* (100) tetragonal ordered InP0.2As0.4Sb0.4 surface [No. 119], 4.4 Å film: DFT (LDA) ionisation energy 4.83 eV
* (11-20) rhombohedral ordered Mg0.2Cd0.8Te surface [No. 160], 9.2 Å film: hybrid DFT (HSE06) ionisation energy 5.90 eV
* (001) monoclinic FeTeO3F surface [No. 14], 18.5 Å film: DFT (r2SCAN) (remark: not the ground state) ionisation energy 5.84 eV
* (010) orthorhombic LaCuO3 surface [No. 57], 19.0 Å film: hybrid DFT (HSE06) ionisation energy 5.64 eV
* (010) monoclinic Ga2AlP2Sb surface [No. 8], 4.0 Å film: DFT (LDA) ionisation energy 5.49 eV
* (10-11) trigonal CsNa2Bi surface [No. 164], 8.9 Å film: TASK ionisation energy 2.28 eV
* SrGaTaO5 [C2/c], (010) surface, 9.2 Å film: hybrid DFT (HSE06) ionisation energy 6.52 eV
* RbAgF2 [R-3m], (11-20) surface, 12.3 Å film: HSEsol+SOC ionisation energy 5.91 eV
* SbAsO3, neutral V_Sb in a sheet, 30-atom cell: hybrid DFT (HSE06) (remark: doubtful) ionisation energy 7.19 eV
* (100) orthorhombic distrontium cerate surface [No. 55], 6.1 Å film: hybrid DFT (HSE06) ionisation energy 5.50 eV
* (110) orthorhombic GaAlNAs surface [No. 17], 3.6 Å film: DFT (r2SCAN) ionisation energy 5.75 eV
* (10-11) trigonal Sr2CN2F2 surface [No. 164], 9.6 Å film: HISS ionisation energy 5.79 eV
* (010) orthorhombic SnSi2Ge3 surface [No. 36], 10.5 Å film, hydrogen-capped: DFT (PBEsol) ionisation energy 3.83 eV
* (100) tetragonal ordered Rb0.5Li0.5Cl surface [No. 129], 9.4 Å film: WC ionisation energy 6.27 eV
* rhombohedral SrGe2As2 [No. 166], 2D sheet, 1 layer: HSEsol ionisation energy 4.67 eV
* NaYTl2Cl6 [R-3], (11-20) surface, 11.3 Å film: HISS ionisation energy 7.94 eV